| crystal | theory | remark | elastic modulus (E) [GPa] | mean coordination number ⟨r⟩ | mean nearest-neighbour bond distance [Å] | energy of formation ΔEf [eV atom⁻¹] | pressure (−Tr(σ)/3) [GPa] |
|---|---|---|---|---|---|---|---|
| amorphous Si37C40N23 (at.%, ρ = 2.770 g/cm³) | r2SCAN+rVV10 | a learned potential made the glass | 255 | 3.52 | 1.767 | -0.136 | -2.8 |